Q: What does EAM (force field) give for body-centered cubic Na ((111)-plane biaxial strain: -2.25%, cell clamped out of plane)?
A: The strain-induced change in total energy is 2.359 meV/atom and the avg. in-plane stress (+ = tension) is -0.446 GPa.

Q: What does BEEF-vdW give for HgCd3O4 [Pmmm] (+3% uniaxial strain along [010], other dimensions held)?
A: The strain-induced change in total energy is 5.436 meV/atom and the longitudinal stress in uniaxial tension (+) or compression (−) is 4.096 GPa.

Q: What does rigid-ion Morse (force field) give for Mg4ZnO5 [No. 166] ((0001) plane strained biaxially by +1.6%)?
A: The strain-induced change in total energy is 5.116 meV/atom and the avg. in-plane stress (+ = tension) is 5.289 GPa.

Task: estimate the PET-OMat-S (machine-learned potential) result for CoPdNi4 [No. 156] (uniaxial strain ∥ [11-20]: -1.2%).
Answer: strain-induced change in total energy 1.379 meV/atom and longitudinal stress in uniaxial tension (+) or compression (−) -3.189 GPa

Task: estimate the DFT-PBEsol result for BaSrTe2 [No. 123] (uniaxial strain ∥ [001]: -1%).
Answer: strain-induced change in total energy 1.080 meV/atom and longitudinal stress in uniaxial tension (+) or compression (−) -0.856 GPa

Task: estimate the optPBE-vdW result for LiNbO3-type MgTiO3 ((10-10) plane strained biaxially by -1%).
Answer: strain-induced change in total energy 2.025 meV/atom and avg. in-plane stress (+ = tension) -2.968 GPa

Q: What does PET-OMAD-S (machine-learned potential) give for ZrNi4Ag [No. 216] ((001) plane strained biaxially by +1.2%)?
A: The strain-induced change in total energy is 3.241 meV/atom and the avg. in-plane stress (+ = tension) is 3.320 GPa.

Task: estimate the vdW-DF2 result for MgGa2Se3Te [P1] (+1.5% uniaxial strain along [010], other dimensions held).
Answer: strain-induced change in total energy 1.001 meV/atom and longitudinal stress in uniaxial tension (+) or compression (−) 0.677 GPa